First-principles data

When Y3CBi(100) (space group P4/mbm, tetragonal) (3.4 Å thin film) is calculated with LDA, the workfunction is 3.0 eV.
When Zn2BaAsSb (space group P4/nmm, tetragonal) is calculated with r2SCAN, the volume is 24 Å3/atom.